DFT results

F diffusion in the Rh bulk | PBEsol (remark: the same calculation in r2SCAN missed its lab check) | E(substitutional F) − E(most stable F state there): 0.00 eV | energy of the F–vacancy pair on the Rh lattice sites above the F ground-state configuration there: 0.96 eV | energy penalty for interstitial occupancy by F relative to its most stable state there: 1.62 eV